At the ωB97M-V//r²SCAN+rVV10 with a CCSD(T) cluster correction level, the reaction O-VOCl2* + H → O-VOCl* + HCl (ligand's removal by a hydrogen atom; following O-H* + VOCl3 → O-VOCl2* + HCl; the grafted V is bonded to one O of the surface) on α-cristobalite SiO2(101) with 4.9 single silanols per nm² (1.63 nm² cell) (remark: not checked against measurements) shows an activation energy with respect to the adsorbed reactant of 0.12 eV, a reverse barrier from the adsorbed products of 2.42 eV and an overall energy barrier including desorption (largest rise from any state to a later one) of 0.37 eV.